Calculated properties

Mo3Si (Pm-3n), Br migration by the interstitial mechanism, under 1 bar of Br2, as if the solution stayed dilute and no compound formed by PBEsol + harmonic transition-state theory on rescaled r2SCAN geometries and vibrations (remark: not checked against measurements; the small cell strains the interstitial, raising its energy; the small cell strains the saddle, raising its energy) -> log₁₀ of the permeability Φ (atoms m⁻¹ s⁻¹) at 100 °C -112.6, log₁₀ of the permeability Φ (atoms m⁻¹ s⁻¹) at 400 °C -54.8, log₁₀ of the permeability Φ (atoms m⁻¹ s⁻¹) at 800 °C -28.0
zinc blende AlP, manganese dopant on an aluminum site by r2SCAN with HSE06 band edges (remark: this method missed its lab check) -> highest stable defect charge state 1 e, lowest stable defect charge state -1 e
3C-SiC, boron dopant on a carbon site next to hydrogen in an interstitial position, 3C polytype, charge +1, spin 1/2, about C2v symmetry, nucleus: Si with 4 C at 1.88 to 1.90 Å, 4.78 Å from the atom with the most spin, mean of 2 alike by DD-PBE0 on HSE06 geometries (remark: probably depends on the cell's size; the isotropic part lacks core polarization) -> isotropic hyperfine interaction with the ²⁹Si nucleus 4.19 MHz, silicon-29 dipolar hyperfine coupling constant (A∥ − A_iso)/2 -2.22 MHz
p(2×2)-O on Ru(0001) at a quarter monolayer in hcp hollows, band of the C-H stretch of CH3 bonded to N (the highest in wavenumber of 3 such; 3 modes per cell) at the reacting site after the step Ti(NMe2)4 → Ti(NMe2)3* + NMe2*, cell area 1.0 nm² by r2SCAN+rVV10 (remark: not checked against measurements; the product may have lower forms) -> out-of-plane IR intensity per cell 59 km/mol
near-interface O dangling bond bonded to two Hf for a-HfO2 on 1L-WS2, 1.2 angstroms inside the HfO2 (amorphous) from interface 2 by HISS (remark: one site in one model; the defect moves or rebonds away from this site; the same calculation in HSE06 missed its lab check) -> (+1/-1) charge transition level above the VBM of monolayer WS2 0.20 eV
HCl adsorbed on Ni-terminated δ-Ni2Si(100) (axes b < a < c) precovered with 9.6 SiCl per nm², surface cell area 1.05 nm² by optB88-vdW//rev-vdW-DF2 (remark: the same calculation in rev-vdW-DF2 missed its lab check on clean surfaces; an adsorbed state may be short-lived; it binds differently on the clean surface) -> weakening of adsorption relative to the clean surface (positive if weaker) 0.24 eV
monoclinic ZrO2 (P2_1/c), germanium dopant on a zirconium site next to a hafnium dopant on a zirconium site, q = -2 by r2SCAN -> Bader charge of one Zr atom 4.4 Å from the defect center 2.66 e, Bader charge of one O atom 5.9 Å from the defect center -1.30 e
antipolar orthorhombic (Pbca) HfO2 doped with 6.25 cat.% Lu, charge-compensated by oxygen vacancies on 1.56% of the O sites, lattice-matched to the polar phase's (001) plane under 0% biaxial strain, own minimum-energy orientation, cation disorder from a single Hf30Lu2O63 SQS by LDA (remark: not checked against measurements) -> shortest pseudocubic lattice parameter 4.987 Å, intermediate pseudo-cubic cell parameter 5.013 Å, longest cell edge in the pseudocubic setting 5.188 Å
Zr(NMe2)4 adsorbed on Si(100)-(2×1), with one NH2 and one H on each dimer, and every NH2 on the same side of the row, coverage 0.85 per nm², intact by rev-vdW-DF2//r2SCAN+rVV10 (remark: not checked against measurements) -> adsorption energy (negative if bound) -0.86 eV
a-CaMgSi2O6, reaction Mg-O + NH3 → Mg-NH2 + H-O of one molecule with one Mg-O bond, lowest identified by screening such bonds by r2SCAN+rVV10 (remark: barely checked against measurements; a learned potential made the glass; probably about 0.2 eV too low, to judge by coupled cluster on molecules; the search is unsure in glasses with a metal; not counting bonds whose product is barely a minimum) -> transition state energy E_TS (referenced to the free gas and pristine glass) 0.81 eV
AlH(CH3)2Cl adsorbed on Al-terminated NiAl(100) by rev-vdW-DF2 (remark: this method missed its lab check; a bond is so stretched that an adsorbate may be little more than its pieces; some starts fell apart, so it may be short-lived) -> energy of formation from Al(s), CH4(g), HCl(g) and H2(g) -2.26 eV
amorphous Ga-Zn-O with Ga:Zn = 5:1, O atom (neighbours Ga at 1.85 Å (which has 4 O), Ga at 1.91 Å (5 O), Ga at 2.00 Å (5 O)), non-defective cell, melt-quench realization 4, spectrum broadened by 1 eV, photon energies calibrated using the experimental ZnO peak by r2SCAN with a full core hole (remark: such values missed their lab check; a learned potential made the glass) -> O K-edge absorption onset at a cross section of 0.25 Mb 532.95 eV, center of gravity of the O K-edge absorption from 528 to 548 eV 538.76 eV, energy of the 1st of 3 peaks in the oxygen K-edge X-ray absorption spectrum 534.8 eV, energy of the 2nd of 3 peaks in the O K-edge XANES 538.8 eV, energy position of peak 3 of 3 in the O K-edge absorption spectrum 541.4 eV
β-Si3N4(0001) with 6.0 NH2 and 6.0 NH per nm², reaction N-H* + Ge(NMe2)4 → N-Ge(NMe2)3* + HNMe2 (first ligand exchange), 1.50 nm² cell by r2SCAN+rVV10 (remark: this method missed its lab check on barriers) -> transition-state energy above the adsorbed reactants 1.91 eV, transition-state energy relative to the separated reactants 1.15 eV, transition-state energy relative to the adsorbed products 1.93 eV, overall activation energy (maximum energy increase from any state to any later state, including desorption) 1.91 eV
bare TiN(100) + 1.4 F/nm², recoil ejection of TiF from the surface, TiF launched as a whole along the outward normal, its Ti having 5 bonds to surface N and lying 1.83 Å below the outermost atom, 0.71 nm² surface cell, T = 0 K by r2SCAN molecular dynamics (remark: not checked against measurements) -> estimated final outward KE of escaped TiF following a recoil of 8.762 eV 0.05 eV, estimated final outward KE of escaped TiF following a recoil of 9.244 eV 0.47 eV, estimated final outward KE of escaped TiF following a recoil of 11.86 eV 3.13 eV
alpha-Al2O3, carbon dopant on an aluminum site next to a calcium dopant on an aluminum site, charge +1, spin 1/2, about C1 symmetry, nucleus: Al with 6 O at 1.84 to 1.97 Å, 3.85 Å from the atom with the most spin by r2SCAN on HSE06 geometries (remark: a lower, rearranged state exists; the sign means little, as η is near 1) -> aluminum-27 nuclear quadrupole coupling eQV_zz/h 1.90 MHz
bare Pt(111) substrate, ordered monolayer of the alkyne C12H5F17 (R-C≡CH → RCC* + ½ H2, R = 1H,1H,2H,2H-perfluorodecyl), areal density 3 nm⁻², 1-molecule supercell by BEEF-vdW on rev-vdW-DF2 geometries (remark: this kind of calculation missed its lab check; such changes were mostly too negative) -> WF shift vs. uncoated substrate -0.35 eV
antiferrodistortive SrTiO3, technetium dopant on a titanium site, charge +1, spin 1, about C1 symmetry, nucleus: Ti with 6 O at 1.89 to 2.01 Å, 3.91 Å from the atom with the most spin by HSE06 (remark: not checked against measurements; some of the distortion may be the host's own) -> ⁴⁷Ti quadrupolar coupling constant -4.20 MHz, quadrupole asymmetry parameter 0.26
reaction Ti(N(CH3)2)Cl2* → Ti(N(CH3)2)Cl* + Cl* on Si/Ti-terminated Ti5Si3(0001) by harmonic transition-state theory on optB88-vdW//rev-vdW-DF2 (remark: the same calculation in rev-vdW-DF2 missed its lab check on barriers; the program warned about an electronic state) -> log10 of the rate constant of the forward reaction in s⁻¹ at 200 °C 7.9, log10 of the rate constant of the forward reaction in s⁻¹ at 300 °C 8.7, log10 of the rate constant of the forward reaction in s⁻¹ at 400 °C 9.3, base-10 logarithm of the per-site reverse rate constant in s⁻¹ at 300 °C and unit coverages 5.4
Nb2N (P-31m), Os impurity, chemical-potential range limited by precipitation of the pure elements or by vacancies forming spontaneously, without other compounds as competing phases by PBEsol on r2SCAN geometries (remark: not checked against measurements) -> equilibrium activation energy for diffusion by the interstitial mechanism, relative to its most stable site (Nb-rich limit) 4.90 eV, equilibrium activation energy for diffusion by the interstitial mechanism, relative to its most stable site (N-rich limit) 6.50 eV
α-cristobalite SiO2(101) with 4.9 single silanols per nm², etch step (*CH2)SiF2(CH3) + HF(g) + H2O(g) → *CH3 + H2O(g) + SiF3(CH3)(g) (HF breaking the last Si-C back bond, with H2O as the proton's relay), 1.63 nm² cell by RPBE//r2SCAN+rVV10 (remark: r2SCAN+rVV10 missed its lab check on barriers) -> ΔE‡ relative to the adsorbed state 2.23 eV, transition-state energy relative to the separated reactants 1.53 eV, E_TS − E_products(ads) 3.14 eV
(110)-oriented CuCl surface, ligand transfer Cl* + Sn(acac)2 → acac* + SnCl(acac), which hands acac to a top Cu atom (originally bonded to 3 Cl), 1.60 nm² surface cell by HSE06-D3(BJ)//r2SCAN+rVV10 (remark: not checked against measurements; the whole slab distorted, so it may not be the real surface) -> initial-state adsorption energy E_ads (negative values indicate binding) -1.42 eV, energy of the adsorbed product state with respect to the separated reactants -0.36 eV, ΔE (separated reactants → separated products, most stable surface structure found) 0.31 eV
Al(N,N'-diisopropylacetamidinate)(CH3)2* → Al(CH3)2* + N,N'-diisopropylacetamidinate* on Al-terminated Ni2Al3(10-11), iPr-amd: N,N'-diisopropylacetamidinate by rev-vdW-DF2 (remark: the saddle has no imaginary mode on a rigid slab; the barrier may be far too high, as the path may not begin at the reactant's lowest pose; the saddle is mainly another motion than the bond's breaking) -> d_TS(Al-N), breaking bond 2.25 Å, ZPVE correction to the forward barrier height 0.02 eV
gas-phase reaction Ru(C2H5)Cp(CO)2 + Si(OH)3(Si(OH)3) → Ru(Si(OH)3)(C2H5)(CO)2 + Si(OH)3(cyclo[CHCHCHCHCH]), second reactant: a molecular model of an oxygen vacancy, which is an Si-Si bond; surface modeled: silica by ωB97X-D3(BJ) (ωB97X-V for some structures) -> entropy of reaction at 298 K and 1 bar 10.6 J/(mol K), ΔZPE_rxn -7.9 kJ/mol
CH3C(CH2)CH2 adsorbed on Al/Ru-terminated RuAl(110) by rev-vdW-DF2 -> d(C_ads–Ru_surf), shortest 2.12 Å, d(C_ads–Al_surf), shortest 2.47 Å, longest C-C bond length in the adsorbate 1.50 Å, internal C-H bond length of the adsorbate 1.14 Å
Zr adatom at a close-packed Ta(110) step by transition-state theory on r2SCAN+rVV10 with PBEsol's prefactor (remark: this method missed its lab check on barriers; the slab's magnetism may be an artefact) -> per-path rate constant for interlayer hopping down the step at 25 °C 1.9e-14 s⁻¹, per-path rate constant for interlayer hopping down the step at 100 °C 3.3e-09 s⁻¹, per-path rate constant for interlayer hopping down the step at 250 °C 0.0031 s⁻¹, per-path rate constant for interlayer hopping down the step at 400 °C 6.3 s⁻¹
reaction AlH(CH3)2* → AlH(CH3)* + CH3* on Al-terminated γ-TiAl(110) precovered with 10.2 CH3 per nm², surface cell area 1.37 nm² by rev-vdW-DF2 (remark: this method missed its lab check on clean surfaces' barriers; the surface itself rearranges; an adsorbed state may be short-lived; it may split as it lands; the layer has a lower arrangement that the search missed; the layer rearranges into a higher form than its reference, and a lower one may exist; may include a further rebuilding of the surface) -> intrinsic activation energy of the surface step, from the adsorbed reactant 2.96 eV
a free-standing (011) film of 3 cation layers cut from non-polar orthorhombic (Pbcn) HfO2, indexed on a 4.9 × 5.7 × 5.2 Å cell, bare by r2SCAN+rVV10 (remark: not checked against measurements; it may have no barrier to the lower form; only metastable) -> average metal–oxygen bond distance for O bonded to 2 cations on the side with the higher vacuum level 1.97 Å, average Bader charge of O bonded to 2 cations at the surface with the higher vacuum level -1.26 e, average metal–oxygen bond distance for O bonded to 3 cations on the side with the higher vacuum level 2.11 Å, average Bader charge of O bonded to 3 cations at the surface with the higher vacuum level -1.30 e
a Si dangling bond (backed by three C) with added Cl near the interface of nitrided SiO2 on the polar faces of 4H-SiC, 0.7 Å into the 4H-SiC from interface 1, the Si face, (0001), of 4H-SiC against nitrided SiO2 by HISS (remark: one site in one model; the site was built around H, so may be tight; a lower structure may be missing; not checked against measurements) -> ΔE_pass (molecular Cl2 reference, E_F at 4H-SiC midgap, negative if exothermic) -3.02 eV, reaction energy for defect + HCl → passivated defect + 1/2 H2 (negative if exothermic), Fermi level at midgap of 4H-SiC -2.00 eV
Pt/Co(0001) (single adatom, 1.5% biaxial compression) by transition-state theory on r2SCAN+rVV10 with RPBE's prefactor (remark: not checked against measurements; only a scale, as the barrier is under 3 kT) -> single-path hopping rate in the most favorable direction at 25 °C 7.9e+10 s⁻¹, single-path hopping rate in the most favorable direction at 100 °C 1.4e+11 s⁻¹, single-path hopping rate in the most favorable direction at 250 °C 2.9e+11 s⁻¹, single-path hopping rate in the most favorable direction at 400 °C 4.2e+11 s⁻¹
SiGe (F-43m) with Se on 1.56% of the Ge sites (3.7×10²⁰ cm⁻³), ordered alloy, periodic array of neutral dopants, at the undoped r2SCAN lattice, no spin-orbit coupling by HSE06 on r2SCAN geometries (remark: not checked against measurements; its carriers are neither clearly free nor bound) -> energy of the L valley above the CBM (undoped) 0.427 eV
AuAl2 (Fm-3m), Br trapped at a vacancy of Al, Br next to 4 Au and 6 Al, including the vacancy's formation, Br taken from Br2 gas, removed Al referred to the pure element by RPBE on rescaled r2SCAN geometries (remark: not checked against measurements) -> solution energy E_sol excluding zero-point energy 2.40 eV, solution energy with zero-point vibrational energy (ZPVE) evaluated at the r2SCAN level 2.41 eV
the reaction SiHCl3* → SiCl3* + H* on Si-terminated tetragonal MoSi2(112) precovered with 8.1 CO per nm², 1.24 nm² cell by harmonic transition-state theory on optB88-vdW//rev-vdW-DF2 (remark: the same calculation in rev-vdW-DF2 missed its lab check on clean surfaces' barriers; the surface itself rearranges; the layer rearranges into a lower form than its reference; an adsorbed state may be short-lived; the layer has a lower arrangement that the search missed; counts from the reactant's rearranged layer; the top may be too high, as its layer is in a higher form than the reactant's; may include a further rebuilding of the surface; only an estimate, as no saddle converged; may be too fast, as any rise to the separated fragments isn't counted) -> log10 of the rate constant of the forward reaction in s⁻¹ at 200 °C 4.6, log10 of the rate constant of the forward reaction in s⁻¹ at 300 °C 5.8, log10 of the rate constant of the forward reaction in s⁻¹ at 400 °C 6.7